Task: estimate the result of a collision-limit estimate on PBE0-D3(BJ) for the gas-phase reaction AlMeCl2(PH3) → AlMeCl2 + PH3 (remark: not checked against measurements).
Answer: log₁₀ of the upper-bound high-pressure-limit rate coefficient in s⁻¹ at 200 °C 10.0, log₁₀ of the upper-bound high-pressure-limit rate coefficient in s⁻¹ at 300 °C 11.3 and log₁₀ of the upper-bound high-pressure-limit rate coefficient in s⁻¹ at 400 °C 12.2

Q: What does a collision-limit estimate on ωB97M-V//PBE0-D3(BJ) give for the gas-phase reaction WOF4(NH3) → WOF4 + NH3 (remark: not checked against measurements)?
A: The log₁₀ of the upper-bound high-pressure-limit rate coefficient in s⁻¹ at 200 °C is 5.5, the log₁₀ of the upper-bound high-pressure-limit rate coefficient in s⁻¹ at 300 °C is 7.5 and the log₁₀ of the upper-bound high-pressure-limit rate coefficient in s⁻¹ at 400 °C is 8.8.